Computed values

According to PBEsol, Mg₂Pd₅P₂ (space group No. 123) has a bulk modulus of 146 GPa.
According to a dielectric-dependent hybrid with spin–orbit coupling, β-Al0.25Ga1.75O3/β-Al1.5In0.5O3 on β-Al0.25Ga1.75O3(−201) (remark: this method failed a lab check: barrier for holes) has a valence-band edge of β-Al₀.₂₅Ga₁.₇₅O₃ above that of β-Al₁.₅In₀.₅O₃ of 0.0110 eV.
According to r2SCAN+rVV10 with HSE06 band edges, P6₃mc ZnO (101̄0) covered by Pm3̄m HfRu (100) (remark: this method failed a lab check: a barrier's change between two metals on one substrate) has an Ec − EF at the interface of -0.217 eV and an EF − Ev at the interface of 2.74 eV.
At the r2SCAN+rVV10 level, I4̄ ZnIn₂Se₄ (100) on an I4̄2m Cu₂CdSnS₄ (001) substrate shows an ideal work of separation (W_sep) of 0.307 J m⁻², a closest atomic contact across the interface of 2.48 Å and an interface dipole (ID) of -0.486 eV.